Task: estimate the r²SCAN result for Zr12TaIn3 in P4/mmm, tetragonal.
Answer: CIELAB lightness L* 80, color coordinate a* 0.00, CIE b* 3 and chroma C* 3

Q: What does r²SCAN give for ordered Hf0.5Zr0.5 in P-6m2, hexagonal?
A: The CIELAB lightness L* is 83, the color coordinate a* is -3, the CIE b* is 3 and the chroma C* is 5.

Q: What does r²SCAN give for YAg in Pnma, orthorhombic?
A: The CIELAB lightness L* is 76, the color coordinate a* is 2, the CIE b* is 5 and the chroma C* is 5.

Q: What does r²SCAN give for CaLaMg14 in P-6m2?
A: The CIELAB lightness L* is 93, the color coordinate a* is 0.00, the CIE b* is 1 and the chroma C* is 1.

Q: What does r2SCAN+rVV10 give for La5P4F in I4, tetragonal?
A: The CIELAB lightness L* is 60, the color coordinate a* is -3, the CIE b* is -3 and the chroma C* is 4.

Q: What does r²SCAN give for BaRhIrSi2 in I-4m2, tetragonal?
A: The CIELAB lightness L* is 71, the color coordinate a* is 7, the CIE b* is 3 and the chroma C* is 8.

Task: estimate the r²SCAN result for DyNiP in P63/mmc, hexagonal.
Answer: CIELAB lightness L* 70, color coordinate a* 10, CIE b* 12 and chroma C* 16

Task: estimate the r²SCAN result for LaRh6Sn3Si in P-6m2, hexagonal.
Answer: CIELAB lightness L* 78, color coordinate a* -1, CIE b* 1 and chroma C* 1

Task: estimate the r2SCAN+rVV10 result for Y5SiTe4 in I4/m, tetragonal.
Answer: CIELAB lightness L* 61, color coordinate a* -2, CIE b* 1 and chroma C* 3

Task: estimate the r²SCAN result for TiV2W in P4/mmm, tetragonal.
Answer: CIELAB lightness L* 77, color coordinate a* 2, CIE b* 1 and chroma C* 2

Q: What does r²SCAN give for YPd2In2 in P4/nmm, tetragonal?
A: The CIELAB lightness L* is 75, the color coordinate a* is 6, the CIE b* is 8 and the chroma C* is 10.

Q: What does r²SCAN give for HoRhGe2 in Immm, orthorhombic?
A: The CIELAB lightness L* is 74, the color coordinate a* is 0.00, the CIE b* is 0.00 and the chroma C* is 0.00.

Task: estimate the r²SCAN result for NbPd9Au2 in P4/mmm, tetragonal.
Answer: CIELAB lightness L* 82, color coordinate a* 3, CIE b* 3 and chroma C* 4

Q: What does r²SCAN give for TaNbWMn in F-43m?
A: The CIELAB lightness L* is 81, the color coordinate a* is -2, the CIE b* is -3 and the chroma C* is 4.

Task: estimate the r²SCAN result for LaNi2RuGa4 in R-3m.
Answer: CIELAB lightness L* 76, color coordinate a* 0.00, CIE b* 1 and chroma C* 1

Q: What does r²SCAN give for YPt4CuGa2 in R-3m, rhombohedral?
A: The CIELAB lightness L* is 82, the color coordinate a* is 2, the CIE b* is 7 and the chroma C* is 8.